Computed values

Crystal & Symmetry & Case & Theory & Result \\
\hline
SrNb2O6 & P21/c & (10-1) surface, ending in O (out of Nb2O) over O, O, O, 2 Nb (out of Nb2O) and O & DFT (r2SCAN) & outer atoms move out from slab middle (O) -1.68 Å \\
BaCaAu2In2 & P-3m1 & (10-10) surface, ending in half a plane of BaCa over AuIn & DFT (r2SCAN) & outer atoms move out from slab middle (Ba) -0.59 Å; outer atoms move out from slab middle (Ca) -0.23 Å \\
β′-TaRu(100) surface & - & outermost layer half a plane of Ru, subsurface Ta & DFT (r2SCAN) & outer atoms move out from slab middle (Ru) -0.29 Å \\
BiAsS3(001) surface & Pnma & outermost layer S, subsurface Bi & r2SCAN+rVV10 & outer atoms move out from slab middle (S) 0.02 Å \\
double perovskite Sr2HoRuO6(10-1) surface & - & outermost layer O, subsurface O and O & DFT (r2SCAN) & outer atoms move out from slab middle (O) -0.34 Å \\
Sc6Al2O(110) surface & Fm-3m & outermost layer half a plane of Sc, subsurface Sc2Al2O & DFT (r2SCAN) & outer atoms move out from slab middle (Sc) -0.10 Å \\
SrMnF6(0001) surface & R-3 & outermost layer half a plane of Sr, subsurface 3 F & r2SCAN+U & outer atoms move out from slab middle (Sr) -1.61 Å \\
CaMg3SiN4(110) surface & I4_1/a & outermost layer N, subsurface Ca, Ca and N & DFT (r2SCAN) & outer atoms move out from slab middle (N) -0.35 Å \\
Zr2N & P42/mnm & (001) surface, ending in Zr2N over Zr2N & DFT (r2SCAN) & outer atoms move out from slab middle (Zr) -0.11 Å; outer atoms move out from slab middle (N) -0.14 Å \\
Ba3Mg7In4(100) surface & C2/m & outermost layer Ba, subsurface Mg & DFT (r2SCAN) & outer atoms move out from slab middle (Ba) 0.06 Å \\
dittmarite-type KMgPO4·H2O(010) surface & - & outermost layer K, subsurface O & DFT (r2SCAN) & outer atoms move out from slab middle (K) -0.32 Å \\
SrCaZnAsP(010) surface & Cmc2_1 & outermost layer Sr, subsurface As & DFT (r2SCAN) & outer atoms move out from slab middle (Sr) -0.22 Å \\
CaCu2GaF8(11-1) surface & C2/m & outermost layer half a plane of Ca, subsurface F & DFT (r2SCAN) & outer atoms move out from slab middle (Ca) -0.68 Å \\
beta-lithium beryllium silicate(010) surface & - & outermost layer O, subsurface LiBe, O and O & DFT (r2SCAN) & outer atoms move out from slab middle (O) -0.07 Å \\
high-temperature barium germanate(001) surface & - & outermost layer O, subsurface Ba & DFT (r2SCAN) & outer atoms move out from slab middle (O) -0.12 Å \\
NaCl-type indium monotelluride(110) surface & - & outermost layer InTe, subsurface InTe & r2SCAN+rVV10 & outer atoms move out from slab middle (In) -0.13 Å; outer atoms move out from slab middle (Te) 0.04 Å \\
CoIn2(11-1) surface & P-1 & outermost layer In, subsurface Co & DFT (r2SCAN) & outer atoms move out from slab middle (In) 0.07 Å \\
cadmium selenide(10-10) surface & P6_3mc & outermost layer CdSe, subsurface Cd2Se2 & r2SCAN+rVV10 & outer atoms move out from slab middle (Cd) -0.72 Å; outer atoms move out from slab middle (Se) 0.22 Å \\
BiPdTe & P213 & (110) surface, ending in half a plane of Te over BiPd2Te & r2SCAN+rVV10 & outer atoms move out from slab middle (Te) -0.09 Å \\
sigma-phase Ta2Al(100) surface & - & outermost layer Al, subsurface 2 Ta & DFT (r2SCAN) & outer atoms move out from slab middle (Al) 0.04 Å \\
Y(SeO3)F(100) surface & P2_1/m & outermost layer F, subsurface Se & DFT (r2SCAN) & outer atoms move out from slab middle (F) -0.11 Å \\
Fe2MoAl(110) surface & Fm-3m & outermost layer Fe2MoAl, subsurface Fe2MoAl & DFT (r2SCAN) & outer atoms move out from slab middle (Fe) 0.03 Å; outer atoms move out from slab middle (Al) 0.05 Å; outer atoms move out from slab middle (Mo) -0.12 Å \\
Co2(SeO3)F2 & Pnma & (001) surface, ending in Se over 2 O (out of O2F2), 2 F (out of O2F2), O and 4 Co & r2SCAN+U & outer atoms move out from slab middle (Se) -0.16 Å \\
L12 Pt3Zn(110) surface & - & outermost layer half a plane of Pt, subsurface PtZn & DFT (r2SCAN) & outer atoms move out from slab middle (Pt) -0.24 Å \\
ScPtAl & Pnma & (101) surface, ending in ScPt over Sc & DFT (r2SCAN) & outer atoms move out from slab middle (Sc) -0.14 Å; outer atoms move out from slab middle (Pt) -0.21 Å \\
AgAlSeS(010) surface & Cc & outermost layer AgSe, subsurface Al & DFT (r2SCAN) & outer atoms move out from slab middle (Se) 0.45 Å; outer atoms move out from slab middle (Ag) -0.58 Å \\
2H-silver gallium oxide(21-30) surface & - & outermost layer AgO2, subsurface 2 Ga & DFT (r2SCAN) & outer atoms move out from slab middle (Ag) -0.02 Å; outer atoms move out from slab middle (O) 0.01 Å \\
full-Heusler Ni2ZrIn(100) surface & - & outermost layer half a plane of Ni, subsurface ZrIn & DFT (r2SCAN) & outer atoms move out from slab middle (Ni) -0.28 Å \\
YFe2O4(10-17) surface & R-3m & outermost layer O, subsurface half a plane of Fe and O & DFT (r2SCAN) & outer atoms move out from slab middle (O) -0.54 Å \\
yavapaiite-type BaGe(PO4)2 & C2/m & (001) surface, ending in half a plane of Ba over O & DFT (r2SCAN) & outer atoms move out from slab middle (Ba) -0.34 Å \\
ErOs2 & P63/mmc & (10-11) surface, ending in half a plane of Os over ErOs & DFT (r2SCAN) & outer atoms move out from slab middle (Os) -0.33 Å \\
BaSr2GaO4F(101) surface & I4/mcm & outermost layer half a plane of O2F, subsurface Sr & DFT (r2SCAN) & outer atoms move out from slab middle (F) -0.18 Å; outer atoms move out from slab middle (O) -0.39 Å \\